First-principles data

amorphous InGaZnO4 (cooled at 3 K/ps), O atom (bonded to 2 Ga and 1 Zn; 2.94 Å from the defect) at interstitial H (charge +1; as a hydroxyl; nearest metals Ga at 2.3 Å, Zn at 2.4 Å, Zn at 2.5 Å, Ga at 2.6 Å and Zn at 3.2 Å) by DFT-r2SCAN (remark: such values missed their lab check; a learned potential made the glass) -> oxygen-17 quadrupolar coupling C_Q 4.67 MHz, asymmetry parameter of the nuclear quadrupole interaction 0.52